DFT results

1. Hf3SiO8 [I-42m], V_{O} center, on the 8i (0.2, 0.2, 0.42) site: HSE06 transition level above valence band (+2/0) 4.04 eV, transition level below conduction band (+2/0) 2.28 eV, transition level above valence band (0/-1) 5.62 eV, transition level below conduction band (0/-1) 0.70 eV, transition level above valence band (-1/-2) 5.93 eV, transition level below conduction band (-1/-2) 0.38 eV
2. Sr2Ge2Se5 [P21/c], Ge vacancy, site 4e at 0.49 0.02 0.69: r²SCAN+rVV10 with HSE06 band edges (remark: further charges may be stable) transition level above valence band (+2/0) 0.87 eV, transition level below conduction band (+2/0) 1.28 eV, transition level above valence band (0/-1) 1.41 eV, transition level below conduction band (0/-1) 0.74 eV, transition level above valence band (-1/-2) 1.51 eV, transition level below conduction band (-1/-2) 0.64 eV
3. Bi2Si3O9 [P63/m], Sn_{Bi} center: r²SCAN with HSE06 band edges transition level above valence band (+1/0) 1.91 eV, transition level below conduction band (+1/0) 3.17 eV, transition level above valence band (0/-1) 2.35 eV, transition level below conduction band (0/-1) 2.73 eV
4. Ba6Sc2Al4O15 [P2/c], Al on Sc's site: r²SCAN with HSE06 band edges (remark: further charges may be stable) transition level above valence band (+1/0) 1.12 eV, transition level below conduction band (+1/0) 4.25 eV, transition level above valence band (0/-2) 5.04 eV, transition level below conduction band (0/-2) 0.33 eV
5. magnesium silicon diphosphide (MgSiP2) [Pna21], V_{Si} center: r²SCAN with HSE06 band edges (remark: further charges may be stable) transition level above valence band (-3/-4) 2.27 eV, transition level below conduction band (-3/-4) 0.28 eV
6. wurtzite gallium(III) antimonide, Sb_{Ga} center: HSE06 (remark: further charges may be stable) transition level above valence band (+2/+1) 0.27 eV, transition level below conduction band (+2/+1) 0.47 eV, transition level above valence band (+1/0) 0.49 eV, transition level below conduction band (+1/0) 0.25 eV
7. thortveitite-type dimagnesium diphosphate, O_{i} center: HSE06 transition level above valence band (+2/+1) 0.41 eV, transition level below conduction band (+2/+1) 7.08 eV, transition level above valence band (+1/0) 0.92 eV, transition level below conduction band (+1/0) 6.58 eV, transition level above valence band (0/-2) 2.96 eV, transition level below conduction band (0/-2) 4.54 eV
8. SnGa2MgAs4 [I-42m], V_{Mg} center: r²SCAN+rVV10 with HSE06 band edges transition level above valence band (-1/-2) 0.34 eV, transition level below conduction band (-1/-2) 0.83 eV